Relaxed structures from a DFT study of Ni(PF3)4 adsorbed on Ni/Si-terminated NiSi(111) precovered with 3.9 I per nm²

They can include metastable forms and reference structures, such as a clean host or a free molecule. Learned potentials proposed many of the starting structures, and made any amorphous part.

A slab (F12I6Ni57P4Si64), relaxed in rev-vdW-DF2 with the first 68 atoms held:
143
Lattice="12.7812 0 0 -2.3901 12.0786 0 0 0 30" pbc="T T F"
Si 12.391 1.375 6
Si 5.402 4.395 6
Si 11.195 7.415 6
Si 4.207 10.434 6
Ni 7.761 0.351 6.214
Ni 0.773 3.371 6.214
Ni 6.566 6.391 6.214
Ni -0.422 9.41 6.214
Si 2.795 2.331 6.349
Si 8.588 5.351 6.349
Si 1.6 8.37 6.349
Si 7.393 11.39 6.349
Si 8.068 2.721 6.425
Si 1.08 5.741 6.425
Si 6.873 8.76 6.425
Si -0.115 11.78 6.425
Ni 10.09 1.681 6.56
Ni 3.102 4.701 6.56
Ni 8.895 7.721 6.56
Ni 1.907 10.74 6.56
Si 5.46 0.657 6.774
Si 11.253 3.677 6.774
Si 4.265 6.697 6.774
Si 10.058 9.716 6.774
Ni 4.741 2.824 7.511
Ni 10.534 5.844 7.511
Ni 3.546 8.863 7.511
Ni 9.339 11.883 7.511
Ni 1.213 1.257 7.78
Ni 7.007 4.277 7.78
Ni 0.018 7.296 7.78
Ni 5.811 10.316 7.78
Si 7.483 0.404 8.517
Si 0.494 3.424 8.517
Si 6.288 6.443 8.517
Si -0.701 9.463 8.517
Ni 8.646 2.4 8.731
Ni 1.658 5.42 8.731
Ni 7.451 8.439 8.731
Ni 0.463 11.459 8.731
Si 10.668 1.36 8.866
Si 3.16 1.75 8.942
Si 3.68 4.379 8.866
Si 8.953 4.77 8.942
Si 9.473 7.399 8.866
Si 1.965 7.789 8.942
Si 2.485 10.419 8.866
Si 7.758 10.809 8.942
Ni 5.182 0.71 9.077
Ni 10.975 3.73 9.077
Ni 3.987 6.749 9.077
Ni 9.78 9.769 9.077
Si 6.345 2.706 9.291
Si -0.643 5.725 9.291
Si 5.15 8.745 9.291
Si -1.838 11.765 9.291
Ni -0.167 1.853 10.028
Ni 5.627 4.873 10.028
Ni -1.362 7.892 10.028
Ni 4.432 10.912 10.028
Ni 9.087 0.286 10.296
Ni 2.099 3.305 10.296
Ni 7.892 6.325 10.296
Ni 0.903 9.345 10.296
Si 8.368 2.453 11.033
Si 1.38 5.472 11.033
Si 7.173 8.492 11.033
Si 0.185 11.512 11.033
Ni 3.736 1.44 11.227
Ni 9.517 4.453 11.232
Ni 8.349 10.508 11.235
Ni 2.54 7.486 11.25
Si 5.749 0.367 11.42
Si 11.037 0.787 11.42
Si 11.558 3.407 11.399
Si 4.043 3.806 11.438
Si 4.568 6.427 11.403
Si 10.364 9.437 11.431
Si 2.846 9.847 11.433
Si 9.829 6.833 11.466
Ni 6.045 2.723 11.562
Ni -0.938 5.763 11.578
Ni 4.889 8.798 11.616
Ni -2.103 11.819 11.628
Si 1.455 1.725 11.79
Si 7.216 4.739 11.811
Si 0.231 7.768 11.768
Si 6.051 10.786 11.787
Ni 7.688 0.899 12.589
Ni 0.71 3.918 12.595
Ni 6.487 6.945 12.617
Ni -0.499 9.975 12.64
Ni 9.95 2.339 12.79
Ni 2.949 5.352 12.782
Ni 8.727 8.403 12.849
Ni 1.747 11.403 12.853
Ni 11.47 0.476 13.642
Si 3.465 1.417 13.603
Si 9.227 4.377 13.608
Si 2.18 7.374 13.623
Ni 3.304 9.494 13.626
Si 8.025 10.481 13.595
Ni 4.526 3.48 13.664
Ni 10.327 6.485 13.693
Ni -0.152 7.652 13.948
Ni 1.049 1.654 13.989
Si 6.463 2.362 13.951
Si 11.855 2.863 13.979
Ni 6.87 4.642 14.031
Si -0.503 5.383 13.956
Si 4.858 5.798 13.984
Si 5.095 8.239 14.025
Si 10.669 8.835 14.021
Ni 5.635 10.708 13.986
Si -1.909 11.28 14.041
Si 3.672 11.911 13.999
Si 8.146 6.604 14.183
Si 1.139 9.594 14.231
Si 9.279 0.634 14.261
Si 2.319 3.646 14.267
I 5.964 9.451 16.25
I 1.193 0.464 16.294
I 7.409 5.823 16.532
I 9.061 1.39 16.646
I 2.105 4.437 16.646
I 1.097 9.475 16.74
F 10.033 8.464 17.139
F 11.026 5.046 17.196
P 10.066 8.48 18.72
P 10.931 5.095 18.769
F 10.6 9.953 18.914
F 9.685 4.142 18.956
F 8.531 8.777 18.961
F -0.724 4.038 19.095
F 1.341 6.771 19.474
Ni 10.954 6.921 19.802
P 0.151 7.39 20.307
F 0.631 8.895 20.297
F 8.318 6.265 21.442
P 9.839 6.666 21.557
F 0.675 7.005 21.747
F 10.283 5.573 22.604
F 9.676 7.878 22.556

A slab (F12I6Ni57P4Si64), relaxed in rev-vdW-DF2 with the first 68 atoms held:
143
Lattice="12.7812 0 0 -2.3901 12.0786 0 0 0 30" pbc="T T F"
Si 12.391 1.375 6
Si 5.402 4.395 6
Si 11.195 7.415 6
Si 4.207 10.434 6
Ni 7.761 0.351 6.214
Ni 0.773 3.371 6.214
Ni 6.566 6.391 6.214
Ni -0.422 9.41 6.214
Si 2.795 2.331 6.349
Si 8.588 5.351 6.349
Si 1.6 8.37 6.349
Si 7.393 11.39 6.349
Si 8.068 2.721 6.425
Si 1.08 5.741 6.425
Si 6.873 8.76 6.425
Si -0.115 11.78 6.425
Ni 10.09 1.681 6.56
Ni 3.102 4.701 6.56
Ni 8.895 7.721 6.56
Ni 1.907 10.74 6.56
Si 5.46 0.657 6.774
Si 11.253 3.677 6.774
Si 4.265 6.697 6.774
Si 10.058 9.716 6.774
Ni 4.741 2.824 7.511
Ni 10.534 5.844 7.511
Ni 3.546 8.863 7.511
Ni 9.339 11.883 7.511
Ni 1.213 1.257 7.78
Ni 7.007 4.277 7.78
Ni 0.018 7.296 7.78
Ni 5.811 10.316 7.78
Si 7.483 0.404 8.517
Si 0.494 3.424 8.517
Si 6.288 6.443 8.517
Si -0.701 9.463 8.517
Ni 8.646 2.4 8.731
Ni 1.658 5.42 8.731
Ni 7.451 8.439 8.731
Ni 0.463 11.459 8.731
Si 10.668 1.36 8.866
Si 3.16 1.75 8.942
Si 3.68 4.379 8.866
Si 8.953 4.77 8.942
Si 9.473 7.399 8.866
Si 1.965 7.789 8.942
Si 2.485 10.419 8.866
Si 7.758 10.809 8.942
Ni 5.182 0.71 9.077
Ni 10.975 3.73 9.077
Ni 3.987 6.749 9.077
Ni 9.78 9.769 9.077
Si 6.345 2.706 9.291
Si -0.643 5.725 9.291
Si 5.15 8.745 9.291
Si -1.838 11.765 9.291
Ni -0.167 1.853 10.028
Ni 5.627 4.873 10.028
Ni -1.362 7.892 10.028
Ni 4.432 10.912 10.028
Ni 9.087 0.286 10.296
Ni 2.099 3.305 10.296
Ni 7.892 6.325 10.296
Ni 0.903 9.345 10.296
Si 8.368 2.453 11.033
Si 1.38 5.472 11.033
Si 7.173 8.492 11.033
Si 0.185 11.512 11.033
Ni 3.731 1.439 11.248
Ni 9.508 4.456 11.241
Ni 8.336 10.501 11.207
Ni 2.543 7.493 11.281
Si 5.759 0.374 11.431
Si 11.546 3.398 11.407
Si 4.045 3.803 11.438
Si 4.568 6.422 11.414
Si 10.354 9.435 11.41
Si 2.85 9.853 11.401
Si 11.031 0.786 11.463
Ni 6.045 2.712 11.54
Si 9.827 6.833 11.462
Ni -0.94 5.755 11.572
Ni 4.888 8.797 11.617
Ni -2.128 11.796 11.572
Si 1.444 1.709 11.771
Si 7.202 4.753 11.826
Si 0.238 7.753 11.77
Si 6.057 10.789 11.789
Ni 0.711 3.902 12.572
Ni 6.487 6.964 12.632
Ni -0.494 9.95 12.573
Ni 7.631 0.91 12.738
Ni 9.945 2.356 12.806
Ni 2.945 5.336 12.805
Ni 8.748 8.434 12.845
Ni 1.767 11.385 12.83
Si 3.393 1.344 13.645
Ni 4.549 3.451 13.647
Si 9.231 4.409 13.617
Ni 3.276 9.444 13.595
Si 8.069 10.511 13.578
Ni 11.526 0.495 13.686
Ni 10.338 6.509 13.677
Si 2.16 7.348 13.658
Si 6.618 2.566 13.866
Ni 1.056 1.621 13.95
Si 11.879 2.852 14.002
Si -0.519 5.363 13.95
Si 4.839 5.811 13.99
Ni -0.158 7.647 13.956
Si 5.101 8.261 14.038
Si 10.691 8.896 14
Ni 5.684 10.664 13.983
Si -1.718 11.427 13.96
Ni 6.881 4.768 14.07
Si 3.66 11.741 14.063
Si 2.34 3.575 14.22
Si 8.175 6.677 14.19
Si 1.113 9.61 14.209
Si 9.325 0.626 14.293
I 5.837 9.475 16.297
I 5.567 0.684 16.395
I 7.503 5.909 16.558
I 9.477 1.335 16.696
I 1.867 3.919 16.652
I 0.605 9.736 16.662
F 9.42 9.513 16.968
F 11.173 6.582 17.054
F 10.426 11.111 18.426
P 9.656 9.737 18.515
P 11.283 6.63 18.626
F 0.061 6.407 18.75
F 10.829 5.145 18.921
F 8.229 10.316 18.873
Ni 10.403 8.191 19.717
F 7.431 7.13 20.11
F 0.283 9.789 20.393
P 8.805 7.424 20.834
P -0.932 8.988 21.006
F 8.966 6.038 21.569
F -0.109 8.019 21.942
F 8.238 8.259 22.046
F -1.364 10.041 22.099

A slab (F12I6Ni57P4Si64), relaxed in rev-vdW-DF2 with the first 68 atoms held:
143
Lattice="12.7812 0 0 -2.3901 12.0786 0 0 0 30" pbc="T T F"
Si 12.391 1.375 6
Si 5.402 4.395 6
Si 11.195 7.415 6
Si 4.207 10.434 6
Ni 7.761 0.351 6.214
Ni 0.773 3.371 6.214
Ni 6.566 6.391 6.214
Ni -0.422 9.41 6.214
Si 2.795 2.331 6.349
Si 8.588 5.351 6.349
Si 1.6 8.37 6.349
Si 7.393 11.39 6.349
Si 8.068 2.721 6.425
Si 1.08 5.741 6.425
Si 6.873 8.76 6.425
Si -0.115 11.78 6.425
Ni 10.09 1.681 6.56
Ni 3.102 4.701 6.56
Ni 8.895 7.721 6.56
Ni 1.907 10.74 6.56
Si 5.46 0.657 6.774
Si 11.253 3.677 6.774
Si 4.265 6.697 6.774
Si 10.058 9.716 6.774
Ni 4.741 2.824 7.511
Ni 10.534 5.844 7.511
Ni 3.546 8.863 7.511
Ni 9.339 11.883 7.511
Ni 1.213 1.257 7.78
Ni 7.007 4.277 7.78
Ni 0.018 7.296 7.78
Ni 5.811 10.316 7.78
Si 7.483 0.404 8.517
Si 0.494 3.424 8.517
Si 6.288 6.443 8.517
Si -0.701 9.463 8.517
Ni 8.646 2.4 8.731
Ni 1.658 5.42 8.731
Ni 7.451 8.439 8.731
Ni 0.463 11.459 8.731
Si 10.668 1.36 8.866
Si 3.16 1.75 8.942
Si 3.68 4.379 8.866
Si 8.953 4.77 8.942
Si 9.473 7.399 8.866
Si 1.965 7.789 8.942
Si 2.485 10.419 8.866
Si 7.758 10.809 8.942
Ni 5.182 0.71 9.077
Ni 10.975 3.73 9.077
Ni 3.987 6.749 9.077
Ni 9.78 9.769 9.077
Si 6.345 2.706 9.291
Si -0.643 5.725 9.291
Si 5.15 8.745 9.291
Si -1.838 11.765 9.291
Ni -0.167 1.853 10.028
Ni 5.627 4.873 10.028
Ni -1.362 7.892 10.028
Ni 4.432 10.912 10.028
Ni 9.087 0.286 10.296
Ni 2.099 3.305 10.296
Ni 7.892 6.325 10.296
Ni 0.903 9.345 10.296
Si 8.368 2.453 11.033
Si 1.38 5.472 11.033
Si 7.173 8.492 11.033
Si 0.185 11.512 11.033
Ni 3.731 1.439 11.248
Ni 9.508 4.456 11.241
Ni 8.336 10.501 11.207
Ni 2.543 7.493 11.281
Si 5.758 0.374 11.431
Si 11.546 3.398 11.407
Si 4.045 3.803 11.438
Si 4.568 6.422 11.414
Si 10.354 9.435 11.41
Si 2.85 9.853 11.401
Si 11.031 0.786 11.463
Ni 6.044 2.712 11.54
Si 9.827 6.833 11.462
Ni -0.94 5.755 11.572
Ni 4.888 8.797 11.618
Ni -2.128 11.796 11.572
Si 1.444 1.709 11.771
Si 7.202 4.753 11.826
Si 0.238 7.753 11.771
Si 6.057 10.789 11.789
Ni 0.711 3.902 12.572
Ni 6.487 6.964 12.632
Ni -0.494 9.95 12.573
Ni 7.631 0.91 12.738
Ni 9.945 2.356 12.806
Ni 2.944 5.335 12.805
Ni 8.748 8.434 12.845
Ni 1.767 11.385 12.83
Si 3.393 1.344 13.645
Ni 4.549 3.45 13.647
Si 9.231 4.409 13.617
Ni 3.275 9.443 13.595
Si 8.069 10.511 13.578
Ni 11.526 0.495 13.686
Ni 10.338 6.509 13.677
Si 2.16 7.348 13.657
Si 6.618 2.566 13.866
Ni 1.056 1.621 13.95
Si 11.879 2.852 14.002
Si -0.52 5.363 13.95
Si 4.839 5.811 13.99
Ni -0.158 7.646 13.956
Si 5.101 8.261 14.037
Si 10.69 8.896 14
Ni 5.684 10.664 13.983
Si -1.718 11.426 13.96
Ni 6.88 4.768 14.071
Si 3.659 11.741 14.064
Si 2.34 3.575 14.22
Si 8.175 6.677 14.19
Si 1.112 9.61 14.209
Si 9.325 0.625 14.293
I 5.835 9.475 16.297
I 5.565 0.68 16.396
I 7.503 5.909 16.558
I 9.476 1.334 16.696
I 1.868 3.92 16.652
I 0.602 9.729 16.661
F 9.415 9.486 16.974
F 11.176 6.567 17.069
F 10.407 11.101 18.422
P 9.65 9.72 18.52
P 11.281 6.618 18.641
F 0.056 6.379 18.771
F 10.812 5.138 18.938
F 8.218 10.288 18.876
Ni 10.413 8.188 19.728
F 7.5 6.979 20.145
F 0.289 9.808 20.371
P 8.832 7.425 20.87
P -0.913 8.999 20.998
F 9.056 6.126 21.735
F -0.073 8.039 21.927
F 8.179 8.33 21.986
F -1.342 10.051 22.093

A slab (F12I6Ni57P4Si64), relaxed in rev-vdW-DF2 with the first 68 atoms held:
143
Lattice="12.7812 0 0 -2.3901 12.0786 0 0 0 30" pbc="T T F"
Si 12.391 1.375 6
Si 5.402 4.395 6
Si 11.195 7.415 6
Si 4.207 10.434 6
Ni 7.761 0.351 6.214
Ni 0.773 3.371 6.214
Ni 6.566 6.391 6.214
Ni -0.422 9.41 6.214
Si 2.795 2.331 6.349
Si 8.588 5.351 6.349
Si 1.6 8.37 6.349
Si 7.393 11.39 6.349
Si 8.068 2.721 6.425
Si 1.08 5.741 6.425
Si 6.873 8.76 6.425
Si -0.115 11.78 6.425
Ni 10.09 1.681 6.56
Ni 3.102 4.701 6.56
Ni 8.895 7.721 6.56
Ni 1.907 10.74 6.56
Si 5.46 0.657 6.774
Si 11.253 3.677 6.774
Si 4.265 6.697 6.774
Si 10.058 9.716 6.774
Ni 4.741 2.824 7.511
Ni 10.534 5.844 7.511
Ni 3.546 8.863 7.511
Ni 9.339 11.883 7.511
Ni 1.213 1.257 7.78
Ni 7.007 4.277 7.78
Ni 0.018 7.296 7.78
Ni 5.811 10.316 7.78
Si 7.483 0.404 8.517
Si 0.494 3.424 8.517
Si 6.288 6.443 8.517
Si -0.701 9.463 8.517
Ni 8.646 2.4 8.731
Ni 1.658 5.42 8.731
Ni 7.451 8.439 8.731
Ni 0.463 11.459 8.731
Si 10.668 1.36 8.866
Si 3.16 1.75 8.942
Si 3.68 4.379 8.866
Si 8.953 4.77 8.942
Si 9.473 7.399 8.866
Si 1.965 7.789 8.942
Si 2.485 10.419 8.866
Si 7.758 10.809 8.942
Ni 5.182 0.71 9.077
Ni 10.975 3.73 9.077
Ni 3.987 6.749 9.077
Ni 9.78 9.769 9.077
Si 6.345 2.706 9.291
Si -0.643 5.725 9.291
Si 5.15 8.745 9.291
Si -1.838 11.765 9.291
Ni -0.167 1.853 10.028
Ni 5.627 4.873 10.028
Ni -1.362 7.892 10.028
Ni 4.432 10.912 10.028
Ni 9.087 0.286 10.296
Ni 2.099 3.305 10.296
Ni 7.892 6.325 10.296
Ni 0.903 9.345 10.296
Si 8.368 2.453 11.033
Si 1.38 5.472 11.033
Si 7.173 8.492 11.033
Si 0.185 11.512 11.033
Ni 3.729 1.434 11.238
Ni 9.508 4.456 11.235
Ni 8.338 10.5 11.202
Ni 2.543 7.494 11.285
Si 5.761 0.376 11.428
Si 11.546 3.404 11.392
Si 4.043 3.807 11.444
Si 4.571 6.424 11.417
Si 10.354 9.429 11.412
Si 2.851 9.853 11.407
Si 11.031 0.785 11.451
Ni 6.042 2.715 11.542
Si 9.827 6.833 11.461
Ni -0.939 5.758 11.572
Ni 4.887 8.798 11.622
Ni -2.133 11.785 11.559
Si 1.438 1.707 11.801
Si 7.202 4.754 11.827
Si 0.237 7.757 11.771
Si 6.058 10.788 11.786
Ni 0.709 3.905 12.57
Ni 6.491 6.968 12.631
Ni -0.496 9.956 12.573
Ni 7.633 0.91 12.736
Ni 9.943 2.355 12.794
Ni 2.95 5.357 12.828
Ni 8.75 8.435 12.84
Ni 1.775 11.385 12.829
Si 3.426 1.345 13.623
Si 9.239 4.415 13.611
Ni 3.274 9.45 13.612
Si 8.082 10.517 13.57
Ni 11.531 0.501 13.672
Ni 4.57 3.464 13.658
Ni 10.342 6.517 13.677
Si 2.149 7.368 13.659
Si 6.634 2.569 13.865
Si -0.516 5.375 13.938
Ni 1.072 1.641 14.011
Si 11.867 2.856 13.971
Si 4.86 5.828 14.001
Ni -0.163 7.66 13.954
Si 5.111 8.276 14.046
Si 10.683 8.909 14.017
Ni 5.695 10.673 13.98
Si -1.712 11.438 13.951
Ni 6.892 4.772 14.073
Si 3.666 11.743 14.076
Si 2.375 3.573 14.166
Si 8.18 6.683 14.191
Si 1.103 9.627 14.222
Si 9.329 0.63 14.285
I 5.99 9.495 16.276
I 5.603 0.65 16.422
I 1.602 3.158 16.555
I 7.557 5.896 16.562
I 9.512 1.367 16.68
I 0.487 9.846 16.651
F 2.537 6.72 16.774
F -0.86 6.249 17.069
P 2.713 6.672 18.346
F 3.951 5.689 18.386
F 3.512 8.023 18.517
P -0.729 5.992 18.62
F 11.39 4.558 18.662
F 10.79 6.825 19.081
Ni 1.087 6.311 19.623
F 1.263 3.187 20.218
F 0.21 9.303 20.283
P 1.513 4.633 20.802
P 0.852 7.984 20.867
F 2.985 4.409 21.323
F 2.124 8.635 21.536
F 0.759 4.446 22.176
F -0.043 7.859 22.16
